Calculated properties

Within hybrid DFT (HSE06), a F-on-O substitution next to a Fe-on-Ga substitution (F_{O}–Fe_{Ga}) in β-gallium(III) oxide (in its lowest form at each charge) (remark: the pair may not be bound; the supercell may bias an open shell's anisotropy; not checked against measurements) is found to have a change in formation energy at a hydrostatic volume change of -1.5% (charge +2, Fermi level at the valence band top) of 16 meV, a change in formation energy at a hydrostatic volume change of +1.5% (charge +2, Fermi level at the valence band top) of -21 meV, a change in formation energy at -2% biaxial strain in the (001) plane (charge +2, Fermi level at the valence band top) of -23 meV, a change in formation energy at +2% biaxial strain in the (001) plane (charge +2, Fermi level at the valence band top) of 186 meV, a change in formation energy at -1% strain under uniaxial stress along [100] (charge +2, Fermi level at the valence band top) of -50 meV and a change in formation energy at +1% strain under uniaxial stress along [100] (charge +2, Fermi level at the valence band top) of 51 meV. Within G0W0@ωB97X-D3(BJ)//ωB97X-D3(BJ), gaseous GaCl2(iPr-amd) (name: dichloro(N,N'-diisopropylacetamidinato)gallium) (remark: not checked against measurements) is found to have a binding energy of occupied level 20 (counted from the highest, with levels of like energy grouped) of 20.7 eV, a binding energy of occupied level 21 (counted from the highest, with levels of like energy grouped) of 22.7 eV, a binding energy of occupied level 22 (counted from the highest, with levels of like energy grouped) of 23.6 eV, a binding energy of occupied level 23 (counted from the highest, with levels of like energy grouped) of 24.0 eV, a binding energy of occupied level 24 (counted from the highest, with levels of like energy grouped) of 24.2 eV and a binding energy of occupied level 25 (counted from the highest, with levels of like energy grouped) of 25.9 eV.